DFT (PBE) run on HfTiV2Zn12 [I4/mmm] finished: volume = 14.8 Å³/atom
DFT (PBE) run on Bi3SbTe6, neutral Te vacancy (site 1 of 6) in a sheet, 20-atom cell finished: height between the outermost atoms = 7.504 Å, mean outward shift of the defect site's first shell of neighbours = -0.087 Å, largest shift of a host atom = 0.302 Å
PET-MAD-S 1.6 (machine-learned potential) run on In2Ga2AsN3 [Pm] finished: shear modulus (Hill average) = 55.22 GPa, Young's modulus (Hill average) = 143.5 GPa, highest zone-centre vibration of the computed cell = 573.9 cm⁻¹, energy of mixing from InGaN2 and InGaAs2 in the Pmc21 structure = 232.7 meV/atom
DFT (PBEsol) run on SrSiN2 [P21/c], (010) surface, 10.9 Å film finished: surface energy = 1.61 J/m2